DFT results

ordered Sr0.5Ca0.5In2SbAs (P-3m1, no. 164), start: HSE06 by G0W0@HSE06 with spin-orbit coupling → G0W0 class margin 0.28 eV, signed inversion gap at the G0W0 level (negative when bands are inverted) 0.28 eV
ZnPo (F-43m), start: HSE06 by G0W0@HSE06 with spin-orbit coupling → G0W0 class margin 0.16 eV, signed inversion gap at the G0W0 level (negative when bands are inverted) -0.16 eV